At the HSE06 hybrid DFT level, the CaMg3Zn (001) surface [P21/m, monoclinic] (7.8 Å film) shows a theoretical band gap of 0.00 eV. At the DFT-LDA level, neutral K_i in K3Ag3Sb2 [R-3m, rhombohedral] (32-atom cell, from the pure elements) (remark: doubtful: it includes the strain energy of another functional's geometry) shows a defect formation enthalpy ΔHf of 0.24 eV. According to r2SCAN meta-GGA, the TiPt2Zn2 (110) surface [C2/m, monoclinic] (9.8 Å film) has a work function of 4.90 eV. According to r2SCAN meta-GGA, the Sc3Cu (100) surface [Pnma, orthorhombic] (9.2 Å film) has a mean nearest-neighbour distance of 2.599 angstrom, a geometric slab thickness excluding atomic radii of 8.372 angstrom and a shortest interatomic contact of 2.535 angstrom. According to r2SCAN meta-GGA, a (110)-oriented slab of Hf3SiN (about 10 Å thick (on the ordered crystal's own axes), with Zr for the outermost Hf) has a work function of 3.50 eV. At the DFT (PBEsol) level, the SrCu2SiS4 (100) surface [I-42m, tetragonal] (12.3 Å film) shows an ionisation energy of 4.82 eV. According to DFT (PBEsol), AgZnGaS3 [Cm, monoclinic] has a bulk modulus B0 of 74 GPa. At the DFT-LDA level, Bi_Te (next to 4 Ge and 2 Sn) in Sn3Ge3Se4Te2 [Cm, monoclinic] (1 in 6) (remark: doubtful: the k-points may have missed a band edge, or a crossing of bands) shows a theoretical maximum gap around the Fermi energy of 0.272 eV. At the WC level, Mg_Al (site 2 of 2) in SrAl2Te4 [P4/nbm, tetragonal] (1 in 8) (remark: doubtful: it includes the strain energy of another functional's geometry) shows a substitutional energy of 0.25 eV. According to HSE06 hybrid DFT, RbSrCl2Br [P4/mbm, tetragonal] has a volume of 36.1 Å^3/atom. According to r2SCAN meta-GGA, Cs2Ag2CrTe4 [C2/m] has a ρ of 5.859 g/cm^3, a mean nearest-neighbour distance of 3.050 angstrom, a lattice parameter along the a axis of 16.52 angstrom, a cell parameter along the b axis of 4.286 angstrom, a lattice constant c of 8.856 angstrom and an angle between the a and c axes of the conventional cell of 109.3 deg. According to DFT (PBEsol), Pt3Pd2 [I4/mmm, tetragonal] has a volume of 14.8 Å^3/atom. At the r2SCAN meta-GGA level, Mo substituting for Ti in LiNbO3-type ZnTiO3 [R3c] (1 in 8) (remark: doubtful: two programs disagree under PBEsol) shows a maximum spin magnetic moment on a single atom of 1.568 μB. At the rev-vdW-DF2 level, the WIr5Al4 (110) surface [P4/mmm, tetragonal] (6.2 Å film) shows a density of states N(E) averaged over approximately EF ± 0.2 eV of 0.646 states/eV per atom. At the TPSS level, neutral Pt_Si in YPtSi [Pnma, orthorhombic] (24-atom cell, from the pure elements) (remark: doubtful: it includes the strain energy of another functional's geometry) shows a defect formation enthalpy ΔHf of 0.50 eV. According to r2SCAN meta-GGA, the Y2RhPd (110) surface [Fm-3m, cubic] (4.8 Å film) has a γ_surf of 1.10 J/m^2.